Simulation summary

| Formula | System | Functional | Remark | Smallest bonded Zr–O distance [Å] | Length of the longest zirconium–oxygen bond [Å] | Zr(surface)-N(adsorbate) bond distance [Å] |
|---|---|---|---|---|---|---|
| monoclinic ZrO₂(1̄11) hydroxylated to 4.5 bridged OH groups/nm² | surface Zr atom (bonded to 6 O, and to N of the adsorbate; 1.5 Å below the adsorbate-free surface's top heavy atom) beside the adsorbed product of the step O-Hf(NEtMe)3* + H2O → O-Hf(NEtMe)2(OH)* + HNEtMe (earlier: Hf(NEtMe)4 binds at O-H and loses NEtMe as HNEtMe), adsorbed at a surface density of 0.75 × 10¹⁴ per cm² | r2SCAN+rVV10 | the product may have lower forms | 2.08 | 2.31 | 2.52 |